Simulation summary

Compound; Space group; Case; Theory; Remark; Result
Co3GeTe4; I-42m, no. 121; spin-paired calculation; DFT-r2SCAN; -; "density of states within about 0.4 eV of the Fermi level 1.047 states/eV per atom; energy relative to the ferromagnetic start 445.9 meV per Co atom"
Y4HfGe3O14; R-3m, no. 166; -; DFT-r2SCAN; -; mean electron effective mass 0.45 electron masses
Y2Si2O7; P21/m; -; DFT-PBEsol; -; hole mass (harmonic mean over directions) 4.237 m_e
CoAg; R-3m, no. 166; biaxially strained by +1.6% in the (0001) plane; DFT-r2SCAN; -; "density of states within about 0.2 eV of the Fermi level 0.559 states/eV per atom; mean Fermi velocity 5.150 10⁵ m/s; spin polarisation near the Fermi level -54.81 %; largest spin moment on one atom 2.068 μB; orbital moment of the most magnetic element 0.109 μB; energy relative to the unstrained cell 7.637 meV/atom"
GaBPAs; R3m, no. 160; biaxially strained by -1.2% in the (0001) plane; DFT-PBEsol; without LO-TO splitting; highest zone-center phonon frequency 717 cm⁻¹
SrAg3Al2; P6/mmm, no. 191; [0001] axis strained by +3%, remaining dimensions unchanged; MACE-MPA-0 (machine-learned potential); -; "energy relative to the unstrained cell 5.808 meV/atom; uniaxial stress, positive in tension 2.787 GPa"
Y2GaAlN4; C2/m, no. 12; +0.5% strain applied along the [010] axis; DFT-PBEsol; -; theoretical band gap 1.01 eV
Al8PAs5Sb2; R3m; -; DFT-HSE06; -; "lattice constant a 4.080 Å; lattice constant c 80.14 Å; density 3.728 g/cm³; mean distance to the nearest neighbour 2.466 Å; shortest distance from As to its first shell of neighbours 2.455 Å; longest distance from As to its first shell of neighbours 2.485 Å"